First-principles data

When C10H10I4N2Pt [C2/m, #12] is calculated with rVV10, the V/N is 14.5 A^3/atom.

When BaMgCu2P2 [P-3m1, #164] is calculated with r2SCAN, the V/N is 18.7 A^3/atom.

We ran r2SCAN on V4NbCN4 [R3m] and found that its V/N is 9.2 A^3/atom.

We ran PET-OMAD-S (machine-learned potential) on B2 IrAl (+0.75% [001] uniaxial strain) and found that its V/N is 13.4 A^3/atom.